Computed values

## TiZrSe3Te [P3m1, trigonal], neutral Te_Ti defect, 54-atom host supercell, chemical potentials taken from the elemental phases
r2SCAN+D3(BJ) results
defect formation enthalpy ΔH_f: 3.73 eV

## GaNi5Se8 [I-4m2, tetragonal], neutral Ni_i defect, supercell size: 28 atoms
DFT (r2SCAN) results
maximum change in position of a host atom: 0.232 Å

## CoMn2Sb [F-43m, cubic]
BEEF-vdW results
DOS within ~0.4 eV of E_F: 0.818 states/eV per atom
near-E_F spin polarization: 75.95 %
maximum spin magnetic moment on a single atom: 3.097 Bohr magnetons

## CuAl2, (010)-oriented film, parent-cubic {110} orientation, with a thickness of about 8 Å
HISS+SOC results
calculated bandgap energy: 0.00 eV

## ZnSc3N [Imma, orthorhombic], neutral V_Sc defect (13-fold site), supercell size: 30 atoms
N12 results
calculated energy gap between occupied and unoccupied states: 0.000 eV

## YAsO [Cm, monoclinic], Cl_O defect, 1 out of 10
rev-vdW-DF2 results
DOS within ~0.4 eV of E_F: 0.160 states/eV per atom

## Ir3Ge [I4/mcm, tetragonal], (101)-oriented surface, 8.8 Å thick film
DFT (r2SCAN) results
DOS within ~0.2 eV of E_F: 0.746 states/eV per atom

## SbSeI [P21/c, monoclinic], Te_I defect, 1 out of 12
r2SCAN+D4 results
remark: doubtful: it includes the strain energy of another functional's geometry
substitution energy E_sub: 1.63 eV

## TlMgCsTe2 [C2/m, monoclinic], (010)-oriented surface, 4.7 Å thick film
DFT (r2SCAN) results
remark: doubtful: it includes the strain energy of another functional's geometry
γ_surf: 0.23 J m⁻²

## Zn4PdCa2Si3 [P-4m2, tetragonal], Sr_Ca defect, 1 out of 8
DFT-PBEsol results
DOS within ~0.4 eV of E_F: 0.319 states/eV per atom

## YMgGe [I4/mmm, tetragonal], (001)-oriented surface, 7.6 Å thick film
DFT (r2SCAN) results
DOS within ~0.2 eV of E_F: 0.097 states/eV per atom

## NiCo2W [I4/mmm, tetragonal]
PET-OMat-S (machine-learned potential) results
formation enthalpy: -0.05 eV atom⁻¹

## Cu4PtLa [F-43m, cubic]
DFT-PBEsol results
DOS within ~0.4 eV of E_F: 0.449 states/eV per atom

## Al3GaN2P2 [P3m1, trigonal], (11-20)-oriented surface, 8.7 Å thick film
GAM results
VBM depth below vacuum: 5.12 eV

## Zr2Si [I4/mcm, tetragonal], Sn_Si defect, 1 out of 8
vdW-DF3-opt2 results
remark: doubtful: it includes the strain energy of another functional's geometry
substitution energy E_sub: 1.27 eV

## FeLa [R-3m, rhombohedral], (11-20)-oriented surface, 5.9 Å thick film
HSEsol results
remark: doubtful: it includes the strain energy of another functional's geometry
γ_surf: 0.99 J m⁻²